{"compound": "zinc-blende ZnS", "space_group": "F-43m", "system": "temperature: 300, mass of: S, mass: 30.1", "method": "Boltzmann equation in r2SCAN, with S's mass set to 30.1", "relative coherence contribution to the lattice thermal conductivity at 300 K (BTE, r2SCAN, one element's mass changed) [%]": 1.02, "four-phonon contribution to the total scattering rate of heat-carrying phonons at 300 K with one element's mass modified (BTE, r2SCAN) [%]": 17.7, "mean free path above which phonons carry half of the heat at 300 K (Boltzmann transport equation, r²SCAN, altered mass for one element) [nm]": 279.1, "κ_ph,a (300 K, r2SCAN BTE, modified mass for one atomic species) [W/mK]": 35.66, "κ_l,b (300 K, BTE, r2SCAN, mass substitution on one element) [W/mK]": 35.66, "κ_ph ∥ c (300 K, phonon BTE, DFT-r2SCAN, modified mass for one element) [W/mK]": 35.66}
{"compound": "AlAsO4", "space_group": "I41md", "system": "temperature: 300, grain: 20, mass of: Al, mass: 74.9", "method": "Boltzmann equation in r2SCAN, with Al's mass set to 74.9", "relative coherence contribution to the lattice thermal conductivity at 300 K (BTE, r2SCAN, one element's mass changed) [%]": 2.06, "four-phonon contribution to the total scattering rate of heat-carrying phonons at 300 K with one element's mass modified (BTE, r2SCAN) [%]": 2.8, "mean free path above which phonons carry half of the heat at 300 K (Boltzmann transport equation, r²SCAN, altered mass for one element) [nm]": 74.8, "κ_ph,a (300 K, r2SCAN BTE, modified mass for one atomic species) [W/mK]": 26.96, "κ_l,b (300 K, BTE, r2SCAN, mass substitution on one element) [W/mK]": 26.96, "κ_ph ∥ c (300 K, phonon BTE, DFT-r2SCAN, modified mass for one element) [W/mK]": 35.61}